Computed values

With r²SCAN, we obtain for monoclinic Co4 Hf3 Ir4 Rh1 (#10) a density of 15.57 g/cm³, a mean distance to the nearest neighbour of 2.678 Å, a lattice constant a of 5.463 Å, a lattice constant b of 3.882 Å, a lattice constant c of 8.671 Å and a β of the conventional cell of 107.7 °. Calculations on CuZnInSe3 (Cm) with r²SCAN yield a density of 5.548 g/cm³, a mean distance to the nearest neighbour of 2.451 Å, a lattice constant a of 7.067 Å, a lattice constant b of 12.21 Å, a lattice constant c of 7.075 Å and a β of the conventional cell of 109.5 °. With HSE06, we obtain for monoclinic Ag2 Ca1 La2 Se6 Sr1 (#6) a density of 5.565 g/cm³, a mean distance to the nearest neighbour of 2.830 Å, a lattice constant a of 8.679 Å, a lattice constant b of 4.154 Å, a lattice constant c of 9.263 Å and a β of the conventional cell of 101.9 °. Calculations on hexagonal C1 Ga1 N1 Nb1 (#187) with r²SCAN yield a density of 7.400 g/cm³, a mean distance to the nearest neighbour of 2.149 Å, a lattice constant a of 3.057 Å, a lattice constant c of 10.46 Å and a mean distance from the Ga site to its 6 nearest neighbours of 2.185 Å. With PBEsol, we obtain for rhombohedral Au2 Sc1 Sn1 (#166) a density of 12.08 g/cm³, a mean distance to the nearest neighbour of 2.919 Å, a lattice constant a of 4.767 Å, a lattice constant c of 11.68 Å and a mean distance from the Sc site to its 8 nearest neighbours of 2.920 Å. With r²SCAN, we obtain for monoclinic Ba1 Ga3 Pt2 Sr1 (#8) a density of 8.570 g/cm³, a mean distance to the nearest neighbour of 2.763 Å, a lattice constant a of 11.62 Å, a lattice constant b of 4.174 Å, a lattice constant c of 7.698 Å and a β of the conventional cell of 121.2 °. Calculations on monoclinic Al2 Cd5 (#15) with r²SCAN yield a density of 7.023 g/cm³, a mean distance to the nearest neighbour of 2.918 Å, a lattice constant a of 13.63 Å, a lattice constant b of 5.240 Å, a lattice constant c of 8.174 Å and a β of the conventional cell of 93.50 °. Calculations on Zr7W6O30 (P3) with r²SCAN yield a density of 6.175 g/cm³, a mean distance to the nearest neighbour of 1.943 Å, a lattice constant a of 5.455 Å and a lattice constant c of 23.19 Å. Calculations on triclinic Cl3 Co1 I1 Mg1 (#1) with PBEsol yield a density of 2.862 g/cm³, a mean distance to the nearest neighbour of 2.302 Å, a lattice constant a of 5.843 Å, a lattice constant b of 6.123 Å, a lattice constant c of 6.469 Å and a mean distance from the Mg site to its 4 nearest neighbours of 2.454 Å. Calculations on cubic Co1 Ru7 (#225) (+1.6% biaxial strain in the (001) plane) with r²SCAN yield a density of 11.87 g/cm³, a mean distance to the nearest neighbour of 2.654 Å, a shortest distance from Ru to its first shell of neighbours of 2.654 Å, a longest distance from Ru to its first shell of neighbours of 2.693 Å and a strain normal to the (001) plane of -1.363 %. Calculations on Ba2CaO3 (P-3m1) with r²SCAN yield a density of 5.386 g/cm³, a mean distance to the nearest neighbour of 2.622 Å, a lattice constant a of 3.730 Å, a lattice constant c of 9.284 Å and a mean distance from the O site to its 6 nearest neighbours of 2.655 Å. With r²SCAN, we obtain for monoclinic Au2 Co1 Ni3 Sn8 (#6) a density of 9.567 g/cm³, a mean distance to the nearest neighbour of 2.622 Å, a lattice constant a of 7.308 Å, a lattice constant b of 4.215 Å, a lattice constant c of 9.219 Å and a β of the conventional cell of 105.2 °. Calculations on tetragonal Au1 Ge3 Pd12 (#123) with r²SCAN yield a density of 11.67 g/cm³, a mean distance to the nearest neighbour of 2.706 Å, a lattice constant a of 3.922 Å, a lattice constant c of 15.66 Å and a mean distance from the Ge site to its 12 nearest neighbours of 2.757 Å. Calculations on monoclinic Mg1 Mo1 O6 Pb2 (#12) with PBEsol yield a density of 8.400 g/cm³, a mean distance to the nearest neighbour of 2.063 Å, a lattice constant a of 9.651 Å, a lattice constant b of 5.599 Å, a lattice constant c of 5.670 Å and a β of the conventional cell of 125.5 °. With PBEsol, we obtain for orthorhombic Ni4 Pd3 (#71) a density of 10.68 g/cm³, a mean distance to the nearest neighbour of 2.548 Å, a lattice constant a of 2.643 Å, a lattice constant b of 3.541 Å, a lattice constant c of 18.41 Å and a mean distance from the Ni site to its 12 nearest neighbours of 2.589 Å. With PBEsol, we obtain for trigonal Au1 Cu1 In2 Ni2 (#156) a density of 11.23 g/cm³, a mean distance to the nearest neighbour of 2.613 Å, a lattice constant a of 4.328 Å, a lattice constant c of 5.537 Å and a mean distance from the Au site to its 14 nearest neighbours of 2.895 Å. Calculations on tetragonal Nb3 Ta4 (#139) with r²SCAN yield a density of 13.16 g/cm³, a mean distance to the nearest neighbour of 2.860 Å, a lattice constant a of 3.308 Å, a lattice constant c of 23.11 Å and a mean distance from the Nb site to its 8 nearest neighbours of 2.861 Å. Calculations on LaCuSbS (R-3m) with r²SCAN yield a density of 5.830 g/cm³, a mean distance to the nearest neighbour of 2.701 Å, a lattice constant a of 4.537 Å, a lattice constant c of 34.15 Å and a mean distance from the Cu site to its 4 nearest neighbours of 2.634 Å. Calculations on orthorhombic Mo2 Ni1 W3 (#38) (at 8 GPa) with PBEsol yield a density of 15.32 g/cm³ and a mean distance to the nearest neighbour of 2.638 Å. Calculations on cubic SrTaO$_{3}$ (+4.5% biaxial strain in the (110) plane) with r²SCAN yield a density of 7.649 g/cm³, a mean distance to the nearest neighbour of 2.183 Å, a shortest distance from Ta to its first shell of neighbours of 2.023 Å, a longest distance from Ta to its first shell of neighbours of 2.107 Å and a strain normal to the (110) plane of -3.966 %. With r²SCAN, we obtain for trigonal C3 Cr4 N3 V2 (#156) a density of 6.476 g/cm³, a mean distance to the nearest neighbour of 2.016 Å, a lattice constant a of 2.701 Å, a lattice constant c of 15.75 Å and a mean distance from the Cr site to its 6 nearest neighbours of 2.013 Å. With r²SCAN, we obtain for Mn2Fe3AlS8 (R-3m) a density of 3.620 g/cm³, a mean distance to the nearest neighbour of 2.354 Å, a lattice constant a of 7.118 Å, a lattice constant c of 17.59 Å and a mean distance from the Fe site to its 6 nearest neighbours of 2.455 Å. With r2SCAN+D3(BJ), we obtain for triclinic Au2 N4 Se1 Te1 (#2) (P-1 order with 100% unlike pairs) a density of 5.618 g/cm³, a mean distance to the nearest neighbour of 1.799 Å, a lattice constant a of 7.292 Å, a lattice constant b of 7.418 Å and a lattice constant c of 9.049 Å. Calculations on tetragonal S3 Se4 Te1 Zn8 (#123) with r²SCAN yield a density of 5.911 g/cm³, a mean distance to the nearest neighbour of 2.534 Å, a lattice constant a of 3.745 Å, a lattice constant c of 21.29 Å and a mean distance from the Zn site to its 6 nearest neighbours of 2.653 Å.